Computed values

optB88-vdW//r2SCAN+rVV10 gives the reaction Mo(CO)6 → Mo(CO)5* + CO* at a full inhibitor layer of 1-hexyne (bound by BuCCH → C6H9* + ½ H2; 5.6 per nm²) on clean TiN(100) (1.78 nm² surface unit cell) (remark: not checked against measurements; from a constrained structure, not a true saddle; the inhibitors move aside, over an unknown barrier) a transition-state energy (relative to the separated reactants) of 3.82 eV and a shift of the transition-state energy by the inhibitor (inhibited less uninhibited surface, each at its best site) of 4.63 eV.
r2SCAN+rVV10 gives the reaction HfCp(OMe)3 → Hf(OMe)3* + C5H5* (HfCp(OMe)3 = (cyclopentadienyl)trimethoxohafnium) at a full inhibitor layer of aniline (bound by aniline → C6H6N* + ½ H2; 5.4 per nm²), less one molecule per cell, on bare Cu(111) (1.48 nm² cell) (remark: not checked against measurements; from a constrained structure, not a true saddle; the top may be a constrained point on the way into the layer) a transition-state energy (relative to the separated reactants) of 1.16 eV and a shift of the transition-state energy by the inhibitor (inhibited less uninhibited surface, each at its best site) of 1.73 eV.
rev-vdW-DF2//r2SCAN+rVV10 gives the reaction [C4H10O3Si]H* + HfCl4 → [C4H10O3Si]HfCl3* + HCl at a full inhibitor layer of butyltrihydroxysilane (bound by Si(nBu)(OH)3 + OH* → SiC4H11O3* + H2O; 4.2 per nm²), less one molecule per cell, on amorphous HfO2 with 6.7 OH per nm² (1.19 nm² cell) (remark: not checked against measurements; an unconfirmed saddle; one patch of a glass that a learned potential made; the reference layer relaxed to a lower form) a transition-state energy (relative to the separated reactants) of -0.20 eV and an activation barrier (from the adsorbed state) of 1.17 eV.
rev-vdW-DF2//r2SCAN+rVV10 predicts that the reaction O-H* + Ru(EtCp)2 → O-Ru(EtCp)* + EtCpH (Ru(EtCp)2 = bis(ethylcyclopentadienyl)ruthenium) at a full inhibitor layer of (dimethylamino)dimethyl(octyl)silane (bound by SiMe2(nOct)(NMe2) + H* → SiC10H23* + C2H7N; 2.8 per nm²) on amorphous SiO2 with 4.1 OH per 100 Å² of surface (1.45 nm² surface unit cell) (remark: not checked against measurements; from a constrained structure, not a true saddle; one patch of a glass that a learned potential made; the slab has a lower form) has a transition-state energy (relative to the separated reactants) of 6.85 eV and an activation barrier (from the adsorbed state) of 7.89 eV.
optB88-vdW//r2SCAN+rVV10 predicts that the reaction HfCp2Me2 → C12H15Hf* + H* (by C-H scission; HfCp2Me2 = bis(cyclopentadienyl)dimethylhafnium) at a full inhibitor layer of butanal (bound by butanal → C4H7O* + ½ H2; 3.8 per nm²) on bare Ru(0001) slab (1.57 nm² surface unit cell) (remark: not checked against measurements; the inhibitors move aside, over an unknown barrier) has a transition-state energy (relative to the separated reactants) of 1.05 eV, an activation barrier (from the adsorbed state) of 1.92 eV, a shift of the transition-state energy by the inhibitor (inhibited less uninhibited surface, each at its best site) of 2.02 eV and a reaction energy (from the separated reactants to the adsorbed products) of -0.05 eV.
r2SCAN+rVV10 gives the reaction Hf(NMe2)4 → C8H23HfN4* + H* (by C-H scission; Hf(NMe2)4 = tetrakis(dimethylamido)hafnium) at a full inhibitor layer of butylsilane (bound by SiH3(nBu) → SiC4H11* + ½ H2; 4.7 per nm²) on bare W(110) (1.48 nm² cell) (remark: not checked against measurements) a transition-state energy (relative to the separated reactants) of 2.03 eV, an activation barrier (from the adsorbed state) of 2.65 eV and a shift of the transition-state energy by the inhibitor (inhibited less uninhibited surface, each at its best site) of 5.65 eV.
rev-vdW-DF2//r2SCAN+rVV10 gives the reaction MoO2Cl2 → MoO2Cl2* (between the inhibitors) at a full inhibitor layer of CF3C2H4SH (bound by CF3C2H4SH → C3H4SF3* + ½ H2; 5.9 per nm²) on bare Mo(110) slab (1.54 nm² surface unit cell) (remark: not checked against measurements; the inhibitors move aside, over an unknown barrier; the top may be a constrained point on the way into the layer) a transition-state energy (relative to the separated reactants) of 3.19 eV.